Calculated properties

RbK2OCl (#127) / SCAN0 / volume per atom: 27.3 Å³ per atom
Sc3Pd2Al2Ga2 (#6) / SevenNet-0 (machine-learned potential) / volume per atom: 18.0 Å³ per atom
Ta2VRu5 (#55) / DFT (r2SCAN) / volume per atom: 14.6 Å³ per atom
ordered Mg0.5Zn0.5Se (#6) / DFT-PBEsol / volume per atom: 24.3 Å³ per atom
Hf5ScRu4Ga2 (#139) / r²SCAN+SOC / volume per atom: 17.2 Å³ per atom
LaY3Po4 (#221) / DFT (r2SCAN) / volume per atom: 33.1 Å³ per atom
SrTe (#194) / DFT (r2SCAN) / volume per atom: 38.2 Å³ per atom
ordered YGaI2.5Cl1.5 (#1) / r²SCAN+rVV10 / volume per atom: 36.8 Å³ per atom
SrMg5O6 (#12) / DFT (r2SCAN) / volume per atom: 10.7 Å³ per atom
BaSrCrNbO6 (F-43m) / MACE-MPA-0 (machine-learned potential) (remark: not the ground state) / volume per atom: 13.3 Å³ per atom
Ni3PdCu8Si4 (#71) / DFT (r2SCAN) / volume per atom: 11.5 Å³ per atom
FeRu2B3 (#155) / DFT-PBEsol / volume per atom: 9.3 Å³ per atom
Ag5In4 (#2) / r²SCAN+D3(BJ) / volume per atom: 19.6 Å³ per atom
HfTi2Fe3Rh3Ga3 (#44) / DFT (r2SCAN) / volume per atom: 13.5 Å³ per atom
ordered Mg0.5Cd0.5Te (#31) / DFT-PBEsol / volume per atom: 33.8 Å³ per atom
WCoNi2 (I4/mmm) / PET-OMat-S (machine-learned potential) / volume per atom: 11.8 Å³ per atom
ordered Ga0.4Al0.6P0.2Sb0.8 (#5) / MACE-MPA-0 (machine-learned potential) / volume per atom: 27.8 Å³ per atom
RbAgCdSe2 (I-4m2) / hybrid DFT (HSE06) / volume per atom: 28.2 Å³ per atom
ZrRuCoAl (Imm2) / DFT-PBEsol / volume per atom: 14.3 Å³ per atom
W2CoNi4Cu (#123) / PET-OMat-S (machine-learned potential) / volume per atom: 12.1 Å³ per atom
BaCaGe (#62) / DFT-PBEsol / volume per atom: 32.1 Å³ per atom
Pt4Au5 (#139) / SevenNet-l3i5 (machine-learned potential) / volume per atom: 17.0 Å³ per atom
Cu2CdSiO4 (#31) / SG4 / volume per atom: 11.7 Å³ per atom
BeCd3Te3Se (#160) / PET-MAD-S 1.6 (machine-learned potential) / volume per atom: 29.9 Å³ per atom